First-principles data

DFT-r2SCAN run on In₂SeS, As incorporated on the Se sublattice in a sheet, 1 in 8 finished: computed maximum bandgap in the neighbourhood of the Fermi energy = 1.429 eV, computed energy of the lowest unoccupied state relative to the highest occupied state = 0.493 eV
SevenNet-l3i5 (machine-learned potential) run on CaFCl(112̄0) slab [P6₃/mmc, #194], 5.9 Å film finished: surface energy per unit area = 0.54 J/m^2